Calculations on the AuRu2Sc3 (101) surface (#123) (12.3 Å thick layer) with r²SCAN yield a N(E) within ~0.2 eV of EF of 0.499 states/eV per atom.